With r2SCAN+D4, we obtain for Bi4TeS2 (R-3m) an enthalpy of formation of -0.2 eV/atom.
Calculations on Nb3MoSe8 (R3m) with r2SCAN+rVV10 yield an enthalpy of formation of -0.9 eV/atom.
Calculations on Ca2CrNbO6 (P21/c) with DFT-PBEsol yield an enthalpy of formation of -2.8 eV/atom.
Calculations on FeRh₃Sb₈ (P2/m) with DFT (r2SCAN) yield an enthalpy of formation of -0.3 eV/atom.
Calculations on K₂Y₄Cu₄Se₉ (C2/m) with DFT (r2SCAN) yield an enthalpy of formation of -1.5 eV/atom.
With DFT (r2SCAN), we obtain for Zn16CrHf7O32 (C2/m) an enthalpy of formation of -2.4 eV/atom.
Calculations on Li3Rh2In3 (R3m) with DFT (r2SCAN) yield an enthalpy of formation of -0.5 eV/atom.
With r2SCAN+U+rVV10, we obtain for Ca₂Ni₃O₈ (C2/m) an enthalpy of formation of -1.6 eV/atom.